First-principles data

Within hybrid DFT (HSE06), monoclinic Ba4I2SSe [P2/m] is found to have a computed band gap of 0.00 eV.
monoclinic CeLi3S6Y2 [C2/m] was studied in DFT (r2SCAN), where its width of the fully spin-polarized energy window below the VBM equals 1.83 eV and its width of the fully spin-polarized energy window above the CBM equals 0.07 eV.
Within DFT (r2SCAN), orthorhombic B6CrY2 [Pbam] is found to have a mean net atomic charge of Y from Bader analysis of 1.70 e, a mean net atomic charge of Cr from Bader analysis of 0.86 e and a mean net atomic charge of B from Bader analysis of -0.71 e.
monoclinic BaI8K2U [P2/m] was studied in r2SCAN+U, where its energy above the convex hull equals 76 meV/atom and its theoretical density equals 3.94 g/cm^3.
Within DFT (r2SCAN), rhombohedral Ba2Ir3O12Pd [R-3m] is found to have a computed band gap of 0.00 eV.
Within r2SCAN+rVV10, cubic Ag3MnSe4Tl [P-43m] is found to have a Tl 6s contribution to N(E_F) in states per eV per Tl atom of 0.015, a Tl 6p contribution to N(E_F) in states per eV per Tl atom of 0.13, an Ag 4d contribution to N(E_F) in states per eV per Ag atom of 0.22, a Mn 3d contribution to N(E_F) in states per eV per Mn atom of 0.47 and a Se 4p contribution to N(E_F) in states per eV per Se atom of 0.61.
Within DFT (r2SCAN), tetragonal AgOSc3 [I4/mcm] is found to have a mean net atomic charge of Sc from Bader analysis of 1.44 e, a mean net atomic charge of Ag from Bader analysis of -2.74 e and a mean net atomic charge of O from Bader analysis of -1.58 e.
tetragonal AlAuPt2 [P4/mmm] was studied in DFT (r2SCAN), where its V_zz at the Al nucleus equals -0.58 ×10²¹ V/m², its η_Q(Al) equals 0.00, its magnitude of the Al quadrupole coupling constant equals 2.04 MHz and its highest pure quadrupole resonance frequency of aluminum equals 0.613 MHz.
Within DFT (r2SCAN), La6Co13Tl [I4/mcm] is found to have a total spin mag. moment incl. SO coupling of 20.48 μB per formula unit.
hexagonal Al3Hf3PtSi2 [P-62m] was studied in DFT (r2SCAN), where its average interband ε₂ between 800 and 2500 nm equals 33.
Within DFT (r2SCAN), monoclinic GeNa [C2/c] is found to have an energy separation ΔE to the next valence band of 0.05 eV.
MgNi2AsO6 [P1] was studied in r2SCAN+U, where its second-order elastic constant C45 equals -6.5 GPa, its second-order elastic constant C46 equals -12.6 GPa and its second-order elastic constant C56 equals -11.5 GPa.
Within r2SCAN+U, cobalt ludwigite (BCo3O5) is found to have an effective mass of holes in the b direction of 1.4 m_e, a hole effective mass along a of 1.8 m_e and a hole effective mass along c of 3.2 m_e.
tetragonal I4K3Tl [I4/mmm] was studied in r2SCAN+rVV10, where its conduction-band effective mass parallel to the ab plane equals 0.31 m_e and its electron effective mass along the c axis equals 1.8 m_e.
orthorhombic Mg2Pd2ScZn [Pmc2_1] was studied in DFT (r2SCAN), where its width of the energy range where the principal components of Re ε differ in sign equals 0.00 eV and its average interband ε₂ between 800 and 2500 nm equals 45.
monoclinic AlIn [P2_1/m] was studied in DFT (r2SCAN), where its width of the energy range where the principal components of Re ε differ in sign equals 0.00 eV and its average interband ε₂ between 800 and 2500 nm equals 70.